First-principles data

Fe2Sr2Ge2C (space group C2/m, monoclinic) / r2SCAN meta-GGA / electric field gradient Vzz at Sr -1.59 ×10²¹ V/m² / EFG asymmetry parameter η at the Sr site 0.70 / absolute value of the nuclear quadrupole coupling constant of strontium 11.7 MHz / highest pure quadrupole resonance frequency of strontium 1.87 MHz / electric field gradient Vzz at Fe -5.34 ×10²¹ V/m² / EFG asymmetry parameter η at the Fe site 0.28
Al2Ba3Ge2 (space group C2/m, monoclinic) / r2SCAN meta-GGA / electric field gradient Vzz at Al 1.04 ×10²¹ V/m² / EFG asymmetry parameter η at the Al site 0.72 / absolute value of the nuclear quadrupole coupling constant of aluminum 3.68 MHz / highest pure quadrupole resonance frequency of aluminum 1.02 MHz / electric field gradient Vzz at Ge 11.2 ×10²¹ V/m² / EFG asymmetry parameter η at the Ge site 0.50